First-principles data

H_i near the SiO<sub>2</sub>/4H-SiC(1-100) interface, 1.8 Å into the amorphous SiO2 from interface 2, bonded to 1 O at charge +1, bonded to 1 O at charge -1 by HSE06 (remark: one site in one model; involves a charge that breaks a bond of the interface's own; the H stays a proton, with its electrons on the stack's own atoms; this method missed its lab check) -> thermodynamic transition level ε(0/-1) relative to the valence band maximum of amorphous SiO<sub>2</sub> 3.95 eV, CTL (0/-1) depth below the a-SiO<sub>2</sub> CBM 3.52 eV